[HSE06] V_O with 2 added H near the a-Al2O3/a-SiO2 interface, 0.6 Å into the a-Al2O3 from interface 1 (remark: one site in one model; a lower structure may be missing; the passivant doesn't stay bonded at the defect; includes a wider rearrangement of the stack; an unsure charge correction; its depth differs with its charge; not checked against measurements): E_bind(2 H) referenced to free atoms, positive for binding, at EF = EV of a-Al2O3 = 9.43 eV
[r²SCAN + spin-orbit coupling] half-Heusler MgAuSn (remark: not checked against measurements): ρ₀λ figure of merit in the constant-mean-free-path approximation = 12.6 ×10⁻¹⁶ Ω m²
[r²SCAN+rVV10//rev-vdW-DF2] elementary step CCC* + * → C2* + C* on Ru(0001) (remark: not checked against measurements): reaction energy with each species adsorbed separately = -0.40 eV
[ωB97X-D3(BJ)] gaseous Al(CF3)Cl2⁻, doublet, anion of: dichloro(trifluoromethyl)aluminium: ZPVE = 0.434 eV, lowest vibrational frequency in the harmonic approximation = 33 1/cm, highest harmonic vibrational frequency = 1185 1/cm
[r²SCAN+rVV10] wurtzite ZnO with Be on 8.33% of the cation sites, stress-free, one quasi-random Zn44Be4O48 cell (remark: not checked against measurements): thickness-extensional coupling factor squared, k_t² = 7.8 %
[ωB97M-V//ωB97X-D3(BJ)] vapor-phase abstraction reaction of ReF6 with hydrogen atoms producing ReF5 and HF: Eckart transmission coefficient for the highest-energy transition state at 100 °C = 3.9, Eckart transmission coefficient for the highest-energy transition state at 200 °C = 2.3, Eckart transmission coefficient for the highest-energy transition state at 300 °C = 1.7, Eckart transmission coefficient for the highest-energy transition state at 400 °C = 1.5
[rev-vdW-DF2] 1L WSSe (S-W-Se, S side down) on 1L MoSe2 in the AbA CbC configuration, stacking written from the bottom layer up, anion sites capitalized, lattice mismatch fully accommodated by strain (remark: not checked against measurements; sensitive to the choice of valence shells): relative stacking energy (AbA BaB set to zero) = 17.74 meV per unit cell, d_int (distance between the layers' facing atomic planes) = 3.156 angstrom
[HSE06-D3(BJ)//r²SCAN+rVV10] a-InGaZnO4 at a surface coverage of 6.9 OH/nm², reaction OH* + N2H4 → NHNH2* + H2O (surface group's replacement), 1.16 nm² supercell (remark: not checked against measurements; one patch of a glass that a learned potential made): reactant Ead (negative for exothermic adsorption) = -1.25 eV, net energy change from isolated reactants to isolated products = -0.14 eV, energy of the adsorbed products relative to the separated reactants, prior to desorption = -1.00 eV, desorption energy of the gaseous byproduct = 0.87 eV
[optB88-vdW//r²SCAN+rVV10] a-SiO2 with a surface OH coverage of 4.1 per nm², reaction Ru(tmm)(CO)3 → Ru(tmm)(CO)2* + CO (Ru(tmm)(CO)3 = tricarbonyl(trimethylenemethane)ruthenium) at a full inhibitor layer of trimethoxy(phenyl)silane (bound by SiPh(OMe)3 + H* → SiC8H11O2* + CH4O; 2.1 per nm²), less one molecule per cell,, 1.45 nm² supercell (remark: not checked against measurements; one patch of a glass that a learned potential made; the reference layer relaxed to a lower form; the slab has a lower form): ΔE_rxn (separated reactants → adsorbed products) = 0.35 eV, E(separated products) − E(separated reactants) = 0.53 eV
[scalar-relativistic MP2] isolated neutral Nb–Sb atom pair, energies in the center-of-mass system, collision at zero impact parameter, lowest state found (remark: not checked against measurements): classical turning point at 1 eV = 1.992 angstrom, classical turning point at 3 eV = 1.914 angstrom, classical turning point at 10 eV = 1.747 angstrom, classical turning point at 30 eV = 1.517 angstrom, classical turning point at 100 eV = 1.221 angstrom, classical turning point at 300 eV = 0.951 angstrom
[RPBE-D3(0) on r²SCAN+rVV10 geometries] one Ne atom on free-standing monolayer 1H-WS2 with two S vacancies, one in each face and as close as they can be (remark: r2SCAN+rVV10 missed its lab check on the few such cases measured): physical adsorption energy (negative = energetically favorable) = -0.063 eV
[B2GP-PLYP-D3(BJ)//ωB97X-D3(BJ)] gas-phase dissociative ionization e⁻ + Cu(nacnac)(PH3) → Cu(nacnac)⁺ + PH3 + 2 e⁻, nacnac: N,N'-dimethyl-2,4-pentanediiminato (remark: not checked against measurements; spin-contaminated): thermodynamic threshold energy at 0 K = 8.08 eV
[rev-vdW-DF2] dissociation of cyclo[CH2CH2CH2CH2CH2CH]* into cyclo[CH2CH2CH2CH2CHCH]* and H* on the Si-terminated (112) surface of tetragonal MoSi2: C-H bond length in the transition state (breaking bond) = 1.87 angstrom, transition-state imaginary-mode wavenumber with immobile slab atoms, sign dropped = 558 1/cm, q_Bader(ads) at the TS = -0.70 e, zero-point vibrational energy correction to the forward reaction barrier = -0.19 eV
[r2SCAN] wurtzite AlN with Sc on 33.3% of the cation sites, (0001) film at -3% biaxial strain, one quasi-random Al32Sc16N48 cell (remark: the same calculation in r2SCAN+rVV10 missed its lab check): εxx^∞ (x ⊥ c) = 4.93, high-frequency dielectric constant parallel to the c axis = 5.13
[LAK on r²SCAN geometries] non-crystalline In-Ga oxide of metal composition In:Ga = 2:1, Ga atom (bonded to 4 O at 1.81 to 1.88 Å) (the lower in coupling of 2 such), quenched, defect-free, sample ID 1 (remark: such values missed their lab check; a learned potential made the glass): ⁷¹Ga C_Q = 16.9 MHz
[transition-state theory on optB88-vdW//r²SCAN+rVV10] amorphous Si3N4 surface with 4.3 NH2 nm⁻² and 4.3 NH nm⁻², MoO2Cl2 adsorbed on a full inhibitor layer of 1,2,4-triazole (bound by triazole + NH2* → C2H2N3* + NH3; 3.4 per nm²), less one molecule per cell,, 1.16 nm² supercell (remark: not checked against measurements; one patch of a glass that a learned potential made; the slab has a lower form; with estimated vibrations): molecular desorption activation energy from the local Arrhenius slope at 400 °C = 1.45 eV, base-10 logarithm of the rate constant for desorption of the intact molecule in s⁻¹ at 250 °C = 4.2, base-10 logarithm of the rate constant for desorption of the intact molecule in s⁻¹ at 400 °C = 7.3, base-10 logarithm of the rate constant for desorption of the intact molecule in s⁻¹ at 550 °C = 9.3
[transition-state theory on rev-vdW-DF2//r²SCAN+rVV10] a-HfO2 with a surface OH coverage of 6.7 per nm², MoCl5 adsorbed on a full inhibitor layer of (dimethylamino)trimethylsilane (bound by SiMe3(NMe2) + H* → SiC3H9* + C2H7N; 2.5 per nm²), less one molecule per cell,, 1.19 nm² surface unit cell, gas-phase pressure of 10 Pa (remark: not checked against measurements; one patch of a glass that a learned potential made; with estimated vibrations): log10 of the equilibrium fractional coverage of the molecular (non-dissociated) precursor state at 400 °C, ignoring its reactions = -1.8
[harmonic transition-state theory on rev-vdW-DF2] H2_ad → 2 H_ad on Mo(110) with a preadsorbed H layer of 8.0 atoms nm⁻², surface cell area 1.12 nm² (remark: this method missed its lab check on clean surfaces' barriers): log10 kb (s⁻¹ per site, unit coverages) at 300 °C = 5.1, log10 γ (reaction probability per gas-phase collision with the surface, no blocking by the layer, 300 °C) = 0.0
[r²SCAN+rVV10] tetragonal (P42/nmc) ZrO2 with Ce on 12.5% of the cation sites, clamped to the polar phase's (001) plane at 0% biaxial strain, in its own lowest orientation, one quasi-random Zr28Ce4O64 cell: volume per cation site = 34.72 Å3, σ∥ (mean in-plane stress, tensile positive) = 1.6 GPa
[r2SCAN] interstitial O atom in the vicinity of the a-HfO2/a-SiO2 interface, 1.8 Å into the amorphous HfO2 from interface 2, bonded to 4 Hf at charge +2, bonded to 2 Hf + 1 Si at charge -2 (remark: one site in one model; includes a wider rearrangement of the stack; the defect moves or rebonds away from this site; not converged with the cell's size; its depth differs with its charge; the same calculation in HSE06 missed its lab check): effective correlation energy U for defect charge q = -1 = -0.62 eV
[PBEsol] Ti in P63/mmc, randomly placed P atoms on Ti sites, 12.0 per 100 lattice sites (remark: the lattice partly rebuilt itself on relaxing; a cell changed shape, which a film might not allow): typical P–P nearest-neighbor distance = 3.41 angstrom, typical shortest P–Ti distance for each P atom = 2.48 angstrom, typical Ti–Ti nearest-neighbor distance = 2.64 angstrom
[ωB97M-V/C-PCM//B3LYP-D4] the aqueous cleavage of the Si-O bond of Si(CH3)3-OSi(OH)3 (a cluster model of a silylated oxide or low-k film) by HF with HCl, 3 further explicit waters, etchant at 1 mol/L, its parts already together, direct path with no adduct (remark: this method missed its lab check): Gibbs free energy of the reactant complex relative to the separated reactants at 25 °C = 18.7 kJ mol⁻¹, transition-state free energy at 25 °C for silicon–fluorine bond formation, silicon–oxygen bond cleavage and 2 hydrogen transfers, referenced to infinitely separated reactants = 91.1 kJ mol⁻¹, ΔG of the product complex vs. separated reactants (25 °C) = 13.4 kJ mol⁻¹
[r²SCAN-D4//ωB97X-D3(BJ)] dissociative electron attachment to gas-phase CHF2CF2CHF2 yielding F⁻ and CHF2CF2CHF, parent molecule: 1,1,2,2,3,3-hexafluoropropane (remark: not checked against measurements): thermodynamic threshold energy at 0 K = 1.55 eV
[r2SCAN] amorphous Ga2O3, 12 O atoms (those within 4 Å of the defect) at an O vacancy (charge +2; the missing O was bonded to 3 Ga; nearest metals Ga at 1.9 Å, Ga at 2.0 Å, Ga at 2.1 Å, Ga at 2.7 Å and Ga at 2.9 Å) (remark: not checked against measurements; a learned potential made the glass; without the cell's charged background, about 0.2 eV higher per unit of positive charge): average initial-state O 1s core-level binding energy shift relative to the same atoms in the defect-free structure = 0.12 eV
[LAK on r²SCAN geometries] amorphous phase of In-Ga-Zn-O with 3:1:2 cation stoichiometry, O atom (bonded to 1 In, 2 Ga and 1 Zn; 2.76 Å from the defect) at interstitial H (charge -1; as H on metal; nearest metals Zn at 1.8 Å, In at 1.9 Å, Zn at 2.5 Å, In at 2.7 Å and Ga at 3.3 Å) (remark: such values missed their lab check; a learned potential made the glass; usually not the lowest form at this charge; includes a lasting rearrangement of the glass): ¹⁷O quadrupole coupling constant (C_Q) = 3.04 MHz
[PBEsol on r²SCAN+rVV10 geometries] TiO2:Y,Ta (rutile, 1 Y_Ti + 1 Ta_Ti in 16 f.u.), lowest-energy config. found, stress = 0, SG Cm, ideal rutile axes, a ≤ b (remark: not checked against measurements; the rutile cell can't hold a distortion that may lower it): average Born effective charge of Ta along the a axis = 7.43 e, mean Ta BEC along b = 7.43 e, mean cc component of the Born effective charge tensor of Ta = 8.62 e, average Born effective charge of O along the a axis = -3.06 e, mean O BEC along b = -3.06 e, mean cc component of the Born effective charge tensor of O = -3.64 e
[r²SCAN+rVV10] single molybdenum adatom on a suspended pristine graphene membrane, as adsorbed: Bader charge of Mo = 0.21 e, Hirshfeld-partitioned spin magnetization on Mo = 5.42 μB, total spin moment M_tot = 6 μB, shortest Mo-C distance = 2.56 angstrom
[harmonic transition-state theory on rev-vdW-DF2] CHOH* dissociation to COH* and H* on the Mo/N termination of β-Mo2N(001) (remark: this method missed its lab check on barriers; the program warned about an electronic state; only an estimate, as no saddle converged): log10 of the forward rate coefficient in s⁻¹ at 200 °C = 11.0, log10 of the forward rate coefficient in s⁻¹ at 300 °C = 11.4, log10 of the forward rate coefficient in s⁻¹ at 400 °C = 11.6
[optB88-vdW//r²SCAN+rVV10] W(110) (clean surface), reaction SiMe2(NMe2)2 → C6H17N2Si* + H* (by C-H scission; SiMe2(NMe2)2 = bis(dimethylamino)dimethylsilane), 1.13 nm² supercell (remark: not checked against measurements): ΔE_rxn (separated reactants → adsorbed products) = -1.99 eV
[r²SCAN-D4//ωB97X-D3(BJ)] gaseous RhH2F⁺, quartet, rearranged, cation of: fluorodihydridorhodium (remark: a ground state's spin is unsure): ΔEel(quartet → doublet) = 0.11 eV
[ωB97M-V/SMD//B3LYP-D4] breaking of the Ge-Si bond in a cluster model of SiGe, Ge(GeH3)2(OH)-SiH3, on reaction with F⁻ in the aqueous phase, 1 M etchant, +3 explicit H2O, direct reaction, no adduct formed (remark: this method missed its lab check; no saddle was found, so a constrained structure stands in for it): electronic energy of the first transition state relative to the separated reactants (Ge-F forms and Ge-Si breaks) = 69.8 kJ/mol
[r2SCAN] N dangling bond (backed by two Al and one Ga) with O in place of the N near the interface of SiO2 on the polar faces of Al0.25Ga0.75N, interface 2 (SiO2 on N-polar Al0.25Ga0.75N(000-1)), 1.0 Å into the Al0.25Ga0.75N (remark: one site in one model; not checked against measurements): passivation reaction energy (negative if exothermic) exchanging atoms with O2 molecules and N2 molecules (Fermi level at mid-gap of Al0.25Ga0.75N) = -4.42 eV